Simulation summary

* Sn at the Σ5 [001] symmetric tilt grain boundary with (310) boundary plane in fcc Ir, substituting for Ir, 4.28 solute atoms per nm²: LAK + Landauer transport (remark: the same calculation in r2SCAN missed its lab check on pure metals' clean boundaries; the solute changed the boundary's structure; may not be converged) ΔRA relative to the clean boundary 0.062 fΩ m², AR 0.882 fΩ m², electron reflection coefficient R (mean) 64.0 %, Landauer conductance per unit area 0.7256 ×10¹⁵ S/m²
* O at the Σ9 (114)[1-10] symmetric tilt grain boundary in bcc W, interstitial, 2.35 solute atoms per nm²: PBEsol + Landauer transport (remark: the same calculation in r2SCAN missed its lab check on pure metals' clean boundaries; the functionals differ widely on the added resistance; may not be converged) ΔRA relative to the clean boundary 0.11 fΩ m², AR 1.34 fΩ m², electron reflection coefficient R (mean) 56.1 %, Landauer conductance per unit area 0.4182 ×10¹⁵ S/m²
* Mo-decorated Σ3(111)/[1-10] coherent twin GB in fcc-Rh, substituting for Rh, 1.33 solute atoms per nm²: PBEsol + Landauer transport (remark: the same calculation in r2SCAN missed its lab check on pure metals' clean boundaries; may not be converged) ΔRA relative to the clean boundary 0.0544 fΩ m², AR 0.132 fΩ m², electron reflection coefficient R (mean) 22.6 %, Landauer conductance per unit area 1.704 ×10¹⁵ S/m²